formula & method & calculated E$_g$ [eV] \\
\hline
ilmenite-type NiTiO$_3$ & hybrid DFT (HSE06) & 4.3 \\